Calculations on solid Ta(C5Me5)(CH2tBu)2(NtBu) (CH2tBu has SMILES CC(C)(C)[CH2-]) (molecular solid, space group: P21/c, formula units per primitive cell: 4) with rev-vdW-DF2 yield a mean Ta–N bond distance of 1.804 angstrom, a mean Ta–C bond distance of 2.412 angstrom, a smallest intermolecular C–H separation of 2.73 angstrom, a closest intermolecular H···H contact of 2.20 angstrom and a closest intermolecular C···C contact of 3.45 angstrom.

With rev-vdW-DF2, we obtain for solid Ta(NtBu)(NMe2)3 (molecular lattice, sp. gr. R$\bar{3}$, primitive-cell Z = 2, hypothetical packing borrowed from the Nb congener, ordered version of a disordered structure) a mean Ta–N bond distance of 1.956 angstrom, a smallest intermolecular C–H separation of 2.96 angstrom, a closest intermolecular H···H contact of 2.41 angstrom and a smallest intermolecular N–H separation of 2.91 angstrom.